Calculated properties

| Crystal | Symmetry | System | Functional | Remark | Result |
|---|---|---|---|---|---|
| MoGe | No. 221 | - | MS2 | - | density of states N(E) averaged over approximately EF ± 0.2 eV 1.208 states/eV per atom |
| Ga2AlPAs2 | No. 119 | - | PET-OMAD-S (machine-learned potential) | - | cell volume per atom 22 Å³ per atom |
| Be4Te3O | No. 215 | - | HSE06 | - | E_form -0.7 eV per atom |
| ordered Ba0.5Sr0.5PdGe3 | No. 38 | - | r2SCAN | - | density of states N(E) averaged over approximately EF ± 0.4 eV 0.332 states/eV per atom; G_VRH 36.87 GPa; E_Hill 95.45 GPa; highest phonon frequency at q = 0 for the cell used in the calculation 215.9 1/cm; excess enthalpy over a mechanical mixture of I4mm BaPdGe3 and I4mm SrPdGe3 2.209 meV per atom; isotropic Poisson ratio (VRH) 0.294 |
| B2AsSb | No. 115 | -1.5% [001] uniaxial strain | PBEsol+D3 | - | ΔE vs. the undeformed cell 2.139 meV per atom; stress along the uniaxial loading direction (positive for tension) -2.894 GPa |
| GeBi2SeTe3 | No. 160 | biaxial ε∥ = +2.4%, (11-20) plane | HISS | - | computed minimum direct band gap 0.362 eV |
| TaPdS2 | No. 187 | - | PET-OMat-S (machine-learned potential) | - | G_VRH 35.43 GPa; E_Hill 95.66 GPa; single-crystal elastic constant C11 128.6 GPa; single-crystal elastic constant C12 59.98 GPa; single-crystal elastic constant C13 82.54 GPa; single-crystal elastic constant C33 363.4 GPa |
| ScZrCu6 | No. 123 | - | PBEsol | - | B0 125 GPa |
| ordered MnGeS0.5Te1.5 | No. 160 | - | r2SCAN | not the ground state; without LO-TO splitting | maximum zone-center phonon frequency (no LO-TO splitting) 205 1/cm |
| manganese metal (Mn) | No. 166 | (0001) in-plane biaxial strain of +2%, no out-of-plane cell relaxation | PET-OMAD-S (machine-learned potential) | without LO-TO splitting | maximum zone-center phonon frequency (no LO-TO splitting) 288 1/cm |
| ordered Ti0.5Zr0.5B2 | No. 191 | - | RPA@r2SCAN | - | E_form -1.0 eV per atom |
| dicobalt silicide (Co2Si) | No. 189 | - | r2SCAN | - | net spin moment 0.7 μ_B/atom |